monoclinic BaTi9C6O6 in C2/m / r²SCAN / surface energy of the lowest termination of the easiest face 0.81 J/m² / work function of the lowest termination of the easiest face 1.33 eV
tetragonal W8TcSi in P4/nmm, element: Si / r²SCAN / surface energy of the lowest termination of the easiest face 2.16 J/m² / work function of the lowest termination of the easiest face 4.89 eV / share of Si in the easiest face as seen from above 39 %
Cs2Zr11Al3Bi2 in I4/mmm / r²SCAN / surface energy of the lowest termination of the easiest face 0.04 J/m² / work function of the lowest termination of the easiest face 1.57 eV
tetragonal BaCo2Ge2 in I4/mmm / r²SCAN / surface energy of the lowest termination of the easiest face 0.59 J/m²
tetragonal Ba3La2Sc5O13 in P4/mmm / r²SCAN / surface energy of the lowest termination of the easiest face 0.40 J/m² / work function of the lowest termination of the easiest face 2.76 eV
trigonal BaZr6C3O6 in P-31m / GGA-PBEsol / surface energy of the lowest termination of the easiest face 0.59 J/m²
tetragonal Li5IrSn2 in P-4m2, element: Ir / r²SCAN / surface energy of the lowest termination of the easiest face 0.63 J/m² / work function of the lowest termination of the easiest face 3.61 eV / share of Ir in the easiest face as seen from above 0.00 %
tetragonal SrYS2 in P4/nmm / r2SCAN+rVV10 / surface energy of the lowest termination of the easiest face 0.55 J/m² / work function of the lowest termination of the easiest face 1.43 eV
rhombohedral MgZr2N in R-3m / r²SCAN / surface energy of the lowest termination of the easiest face 0.67 J/m² / work function of the lowest termination of the easiest face 3.97 eV
rhombohedral RbLa7Sb4Te4 in R-3m / r2SCAN+rVV10 / surface energy of the lowest termination of the easiest face 0.48 J/m²
monoclinic NaBi3O3SICl in P2_1/m / r2SCAN+rVV10 / surface energy of the lowest termination of the easiest face 0.21 J/m²
CsBaIr4As4 in P4/mmm / r²SCAN / surface energy of the lowest termination of the easiest face 0.32 J/m² / work function of the lowest termination of the easiest face 1.14 eV
orthorhombic BaSrTh2Sc4Pt2Ge2N2 in Pmma / r²SCAN / surface energy of the lowest termination of the easiest face 0.30 J/m² / work function of the lowest termination of the easiest face 1.59 eV
Nd2Al2B9 in I4/mmm, element: Al / r²SCAN / surface energy of the lowest termination of the easiest face 1.12 J/m² / work function of the lowest termination of the easiest face 4.06 eV / share of Al in the easiest face as seen from above 99 %
tetragonal Cs2Zr9Ru12Al5Sb2 in P-4m2 / r²SCAN / surface energy of the lowest termination of the easiest face 0.05 J/m² / work function of the lowest termination of the easiest face 1.68 eV
tetragonal Cs2Zr9Ru12Al5As2 in P-4m2 / r²SCAN / surface energy of the lowest termination of the easiest face 0.03 J/m² / work function of the lowest termination of the easiest face 1.60 eV